Calculated properties

We ran GLLB-SC on monoclinic Cd2Pb2SeS3 in C2 and found that its electron band mass is 0.19 mₑ.

When cubic CaLaAuIn in F-43m is calculated with MACE-MPA-0 (machine-learned potential), the G_VRH is 18.95 GPa, the isotropic Young's modulus in the Voigt–Reuss–Hill (VRH) scheme is 50.64 GPa, the elastic stiffness constant C11 is 73.56 GPa, the elastic stiffness constant C12 is 40.52 GPa, the elastic stiffness constant C44 is 20.76 GPa and the Poisson's ratio from the Hill-averaged bulk and shear moduli is 0.336.